r2SCAN on r2SCAN+rVV10 geometries gives a surface Al atom (bonded to 3 O, and to Cl of the adsorbate; 0.2 Å above the adsorbate-free surface's top heavy atom; one of 2 alike) beside intact adsorbed Si2Cl6 on bare α-Al2O3(0001) (coverage 0.73 per nm²) (remark: at best metastable, as a reacted form is lower) a ground-state partial charge on Al from Bader analysis of 2.45 e and an atoms-in-molecules (AIM) charge on Al with the core vacancy present and its charge counted of 2.88 e.